Task: estimate the r2SCAN+rVV10 result for trigonal MgZn<sub>2</sub>As<sub>2</sub> (magnesium zinc arsenide) (P-3m1).
Answer: bulk modulus 72 GPa

Task: estimate the PBEsol result for Y4IrIn (F-43m).
Answer: bulk modulus 71 GPa

Q: What does r2SCAN give for Mg3Ta2O8 (R-3m)?
A: The bulk modulus is 124 GPa.

Q: What does r2SCAN+rVV10 give for rhombohedral Hf<sub>2</sub>B<sub>3</sub> (hafnium boride) (R-3m)?
A: The bulk modulus is 223 GPa.

Q: What does r2SCAN+rVV10 give for CaCu6Ge2 (I4/mmm)?
A: The bulk modulus is 111 GPa.

Task: estimate the r2SCAN result for orthorhombic Sr<sub>4</sub>Pd<sub>3</sub>Ge (strontium palladium germanide) (Pmm2).
Answer: bulk modulus 38 GPa

Q: What does r2SCAN give for orthorhombic intermetallic CaNiAl<sub>2</sub> (Cmcm)?
A: The bulk modulus is 64 GPa.

Task: estimate the r2SCAN result for orthorhombic Fe<sub>2</sub>NiB (iron nickel boride) (Pnma).
Answer: bulk modulus 204 GPa

Q: What does r2SCAN give for bowieite (rhodium sesquisulfide)?
A: The bulk modulus is 161 GPa.

Q: What does r2SCAN give for hexagonal intermetallic CaCu<sub>2</sub>Ga<sub>3</sub> (P6/mmm)?
A: The bulk modulus is 87 GPa.

Q: What does r2SCAN+rVV10 give for Cd2SnSiAs4 (I-4)?
A: The bulk modulus is 64 GPa.

Q: What does r2SCAN+rVV10 give for tetragonal ZrCu<sub>6</sub>Si<sub>2</sub> (zirconium copper silicide) (P4/mmm)?
A: The bulk modulus is 162 GPa.

Task: estimate the r2SCAN+rVV10 result for monoclinic La<sub>2</sub>MgPdO<sub>6</sub> (lanthanum magnesium palladium oxide) (P2<sub>1</sub>/c).
Answer: bulk modulus 158 GPa

Task: estimate the r2SCAN result for orthorhombic Rb<sub>5</sub>YO<sub>4</sub> (rubidium yttrium oxide) (Pbca).
Answer: bulk modulus 29 GPa

Q: What does r2SCAN give for cubic intermetallic CoIr<sub>3</sub> (Pm-3m)?
A: The bulk modulus is 318 GPa.

Task: estimate the r2SCAN+D4 result for orthorhombic VSCl (Pmmn).
Answer: bulk modulus 30 GPa